According to GW (G0W0 from PBE), Ge3Si5 [P3m1, No. 156] (+3.38% shear strain between [1-100] and [0001]) has a theoretical Eg^dir of 1.095 eV.
According to rev-vdW-DF2, SnMoSe4 [P-6m2] (on the lattice of SnMoS4) has an electronic DOS in a window of about ±0.2 eV centered on the Fermi energy of 0.391 states/eV per atom.
At the LAK level, a free-standing 2D crystal of Bi6SSe4Te4 (remark: doubtful: it includes the strain energy of another functional's geometry) shows an enthalpy of formation of -0.2 eV per atom.
At the DFT-PBE level, Al2O3 [Pna21] (+2.4% biaxial strain in the (010) plane, other dimensions held) shows an energy relative to the unstrained structure of 14.05 meV atom⁻¹ and a mean in-plane stress (negative in compression) of 9.915 GPa.